When the gas-phase reaction InCl(OiPr)2 → InCl(OiPr) + OiPr is calculated with a collision-limit estimate on r2SCAN-D4//PBE0-D3(BJ) (remark: not checked against measurements), the upper bound on log10(k∞/s⁻¹) at 200 °C is -9.6, the upper bound on log10(k∞/s⁻¹) at 300 °C is -4.3 and the upper bound on log10(k∞/s⁻¹) at 400 °C is -0.6.
We ran ωB97M-V without VV10//ωB97X-D3(BJ) on gaseous BFI2 (name: fluorodiiodoborane) (remark: not checked against measurements) and found that its static isotropic electronic polarizability α_iso is 12.4 Å^3.
We ran ωB97M-V//ωB97X-D3(BJ) on the gas-phase dissociative electron attachment e⁻ + iPr → CH3CH + CH3⁻ (parent molecule: isopropyl radical) (remark: not checked against measurements; a ground state's spin is unsure) and found that its thermochemical threshold E_th(0 K) is 4.17 eV.
When V_Si-mediated Sn_Si diffusion in Si (path: the lowest for long-range travel, charge -1) is calculated with HSE06 (remark: the same calculation in r2SCAN missed its lab check), the migration volume ΔV_m = ∂E_m/∂P is -4.9 Å^3, the dE_m/dε for in-plane biaxial strain, (001) plane (ε > 0 in tension, min. over orientations) is 4 meV/%, the rate of change of the diffusion barrier with equibiaxial tensile strain in the (001) plane, highest value over orientations is 87 meV/%, the lower limit over orientations of the slope of hopping barrier versus tensile strain, uniaxial loading along [110] is -79 meV/% and the (∂E_m/∂ε)_max over orientations, uniaxial stress along [110], tension positive is 96 meV/%.
We ran harmonic transition-state theory on rev-vdW-DF2 on SiClI₂(ads) → SiI₂(ads) + Cl(ads) on CoSi₂(110) with mixed Co/Si termination (remark: this method missed its lab check on barriers; an adsorbate has partly split) and found that its 300 °C reverse rate constant per site at unit coverages, log10(k/s⁻¹) is 9.3.
We ran r2SCAN+rVV10//rev-vdW-DF2 on adsorbed SiCl₂F on the Ru/Si-terminated (110) surface of CsCl-type RuSi (remark: the same calculation in rev-vdW-DF2 missed its lab check) and found that its E_f (vs. HF(g), SiH₄(g), HCl(g), H₂(g)) is -4.51 eV.
When bis(ethylcyclopentadienyl)ruthenium adsorbed on a full inhibitor layer of acetic acid (bound by AcOH → C2H3O2* + ½ H2; 7.4 per nm²) on W (110), bare (slab cell with a surface area of 1.48 nm²) is calculated with rev-vdW-DF2//r2SCAN+rVV10 (remark: not checked against measurements), the molecular ΔE_ads (negative for binding) is -0.51 eV.
We ran r2SCAN+rVV10 on the etch step (*O)3Si(CF3) + H2O(g) → (*O)2Si(CF3)(OH) + *OH (H2O breaking the Si-O back bond) on α-cristobalite SiO2(101) with 4.9 single silanols per nm² (1.63 nm² cell) and found that its ZPE correction to the activation energy from the adsorbed state is -0.11 eV, its ZPE correction to E_TS (referenced to the separated reactants) is 0.00 eV, its ZPE correction to the reactant adsorption energy is 0.11 eV and its ZPE correction to the reaction energy (separated reactants → product) is 0.10 eV.
We ran PBE0-D3(BJ)//ωB97X-D3(BJ) on dissociative electron ionisation of an isolated AlF₃(CO) molecule giving neutral AlF₂(CO), F⁺ and 2 outgoing electrons (remark: not checked against measurements) and found that its thermochemical threshold E_th(0 K) is 23.91 eV.
We ran PBE0-D3(BJ)/SMD//B3LYP-D4 on the aqueous oxidation of the Si-C bond of Si(OH)3-CH3 (a cluster model of a low-k organosilicate) by H2O2 (3 further explicit waters, etchant at 1 mol/L, multistep oxidation) (remark: this method missed its lab check) and found that its ΔG of the reactant complex vs. separated reactants (25 °C) is 13.9 kJ mol⁻¹, its Gibbs free energy of the intermediate (adduct) relative to the separated reactants at 25 °C is 101.5 kJ mol⁻¹, its Gibbs energy of the second transition state relative to the separated reactants (C-O forms, Si-C breaks and O-O breaks, 25 °C) is 159.3 kJ/mol and its Gibbs free energy change from the separated reactants to the product complex at 25 °C is -315.8 kJ mol⁻¹.
We ran LAK on r2SCAN geometries on an H atom (neighbours Zn at 1.73 Å (which has 3 O), In at 1.90 Å (4 O); nearest O at 2.63 and 2.94 Å) at an O vacancy holding one H (charge +1; as H on metal; the missing O was bonded to 1 In, 1 Ga and 1 Zn; nearest metals In at 2.1 Å, Zn at 2.4 Å, Ga at 3.3 Å, In at 3.5 Å and Zn at 3.7 Å) in low-density non-crystalline InGaZnO₄ (mass density 5.24 g/cm³) (remark: such values missed their lab check, which had only other elements; a learned potential made the glass; includes a lasting rearrangement of the glass) and found that its electric quadrupole coupling constant C_Q of the ²H nucleus is 0.051 MHz and its η_Q is 0.46.
We ran HSE06-D3(BJ)//r2SCAN+rVV10 on the etch step (*C)3Si(OH) + H2O(g) + H2O(g) → (*C)2Si(OH)2 + *CH + H2O(g) (H2O breaking the Si-C back bond, with a second H2O as the proton's relay) on OH-covered 4H-SiC(0001) (one OH on each outermost Si) (0.98 nm² slab model) (remark: r2SCAN+rVV10 missed its lab check on barriers; a higher saddle may lie on the way; on the hexagonally stacked one of this polytype's two terraces; the saddle covers only a later part of the step; the saddle covers only part of the step) and found that its transition-state energy relative to the adsorbed products is 2.29 eV.
When an ordered monolayer of the phosphonic acid C6H7O3P (R-PO(OH)2 → RPO3H* + ½ H2, R = phenyl) on bare Ru(0001) (3.97 molecules per nm², 2 per cell) is calculated with optB88-vdW on rev-vdW-DF2 geometries (remark: this kind of calculation missed its lab check; such changes were mostly too negative; noisy by about 0.05 eV), the ΔΦ is -2.62 eV.
When Hf₀.₅Zr₀.₅O₂ (Pca2₁) doped with Ti at 12.5% of the cation sublattice ((001) film with ε_xx = ε_yy = +2% in the film plane, one quasirandom Hf₁₄Zr₁₄Ti₄O₆₄ supercell, monodomain, index 1 for the long axis, index 3 for the polarization direction relative to fluorite) is calculated with r2SCAN+rVV10 (remark: not checked against measurements), the piezoelectric tensor element e33 is -3.52 C/m2, the piezoelectric tensor element e31 is -6.14 C/m2, the piezoelectric tensor element e32 is -3.68 C/m2, the piezoelectric tensor element e15 is -0.83 C/m2 and the piezoelectric tensor element e24 is 0.29 C/m2.
We ran HSE06 at r2SCAN's lattice on the Y-H pair (Y_Al–Hᵢ) in sapphire (Al₂O₃) (charge -1, C3 symmetry, local vibrational mode: the 2nd highest of 2, a bend or wag of H across its bonds to Al and Y, 2-fold degenerate) and found that its harmonic vibrational wavenumber is 1193 cm^-1.
When Pd_3 cluster on graphene (unreacted on the surface) is calculated with r2SCAN+rVV10 (remark: this method missed its lab check), the energy of the heaped or upright form less the flat-lying form is 0.24 eV.